{"formula": "Na2TaNbO6", "sg": "P4/m", "xc": "HSE06", "remark": "doubtful: it includes the strain energy of another functional's geometry", "energy of mixing from NaNbO3 and NaTaO3 in the P4/mbm structure [meV/atom]": 0.338}